DFT results

A surface Rh atom (bonded to 12 Rh; 2.2 Å below the surface's top heavy atom; one of 16 alike) of bare Rh(111) was studied in r²SCAN+rVV10, where its shortest bond length Rh-Rh equals 2.64 Å and its longest bond length Rh-Rh equals 2.68 Å.